[vdW-DF3-opt1] AgSbSeS₂ (Cm) (remark: doubtful: it includes the strain energy of another functional's geometry): ΔH_mix relative to AgSbSe₃ (C2/m) and AgSbS₃ (C2/m) = 8.041 meV atom⁻¹